r²SCAN with spin-orbit coupling gives NbTl₂NaTe₄ (I4̄2m, no. 121) a linear coefficient of the conduction edge's spin splitting in r2SCAN of 0.81 eV Å, a linear coefficient of the valence edge's spin splitting in r2SCAN of 0.40 eV Å and a valley splitting of the valence edge in r2SCAN of 0.000 meV.